First-principles data

compound, functional, remark, result
a-Ga0.7Sc0.3O1.5 on gallium nitride, r2SCAN, a learned potential made the glass, insulator density 4.448 g/cm³; insulator's optical permittivity 3.513
trigonal germanium dioxide (10-10)/face-centered cubic gold(111), r²SCAN+rVV10, this method missed its lab check, static permittivity of the film's bulk crystal along the normal 6.02; electronic permittivity of the film's bulk crystal along the normal 2.99